{"formula": "gas-phase reaction InH2(CF3) → InH + CHF3", "xc": "transition-state theory on ωB97M-V//PBE0-D3(BJ)", "remark": "not checked against measurements", "log10 of the high-pressure-limit rate constant in s⁻¹ at 200 °C": -12.5, "log10 of the high-pressure-limit rate constant in s⁻¹ at 300 °C": -8.0, "log10 of the high-pressure-limit rate constant in s⁻¹ at 400 °C": -4.8}
{"formula": "gas-phase reaction GaMe2(NHMe) → GaHMe2 + HN=CH2", "xc": "transition-state theory on r2SCAN-D4//PBE0-D3(BJ)", "remark": "not checked against measurements; the saddle lies below the separated products", "log10 of the high-pressure-limit rate constant in s⁻¹ at 200 °C": -3.9, "log10 of the high-pressure-limit rate constant in s⁻¹ at 300 °C": -1.0, "log10 of the high-pressure-limit rate constant in s⁻¹ at 400 °C": 1.1}